Computed values

Formula  Symmetry  Theory  Density ρ [g cm⁻³]  Formation energy with respect to competing phases [meV per atom]  Cohesive energy per atom [eV per atom]  N(EF) [per eV per atom]
LaVMn2  P3  r2SCAN  6.03  50  3.84  0.57